Calculated properties

Crystal & Space group & System & Theory & Result \\
\hline
Ge$_4$MgRh$_6$ (10-10) surface & #187 & - & learned potential, on a structure that it relaxed and DFT didn't & N adsorption energy from a machine-learned potential (structure relaxed with the same potential) 0.43 eV; O adsorption energy from a machine-learned potential (structure relaxed with the same potential) 0.09 eV; adsorption energy of N relative to that of O from a machine-learned potential (structures relaxed with the same potential) 0.34 eV \\
B2 TiOs & Pm-3m & (110) surface & PET-MAD, on a structure that it relaxed and DFT didn't & N adsorption energy from a machine-learned potential (structure relaxed with the same potential) -1.45 eV \\